ScAl4BN6 (P3m1)
functional: DFT-PBE
average volume per atom: 10.5 Å^3/atom

YPb2TaO6 (Amm2), +4.5% uniaxial strain along [010], other dimensions held
functional: PW91
me*: 0.46 m_e

KI (Fm-3m)
functional: GW (G0W0 from PBE)
theoretical band-gap energy: 6.27 eV
experimental value: band gap = 6.0 eV (rocksalt)

FeNiBi₂ (Cmmm), -2.4% uniaxial strain along [100]
functional: DFT-PBEsol
average volume per atom: 19.4 Å^3/atom